Calculated properties

Q: What does r²SCAN give for AuK$_{2}$AsS$_{4}$ (P2$_{1}$/m, monoclinic)?
A: The unit-cell parameter a is 6.610 Å, the b-axis length is 6.934 Å and the c-axis length is 9.566 Å.

Q: What does r²SCAN give for Al substituting for Pt in orthorhombic PtSi (Pnma) (1 in 16) (remark: doubtful: the k-mesh, or the interpolation on it, may be too coarse)?
A: The unit-cell parameter a is 5.593 Å, the b-axis length is 3.626 Å and the c-axis length is 5.960 Å.